First-principles data

At the optB88-vdW//rev-vdW-DF2 level, H2 adsorbed on Al/Co-terminated CoAl(110) precovered with 3.3 N(CH3)2 per nm² (0.91 nm² cell) (remark: the same calculation in rev-vdW-DF2 missed its lab check on clean surfaces) shows a binding energy to the surface (negative if bound) of -0.12 eV.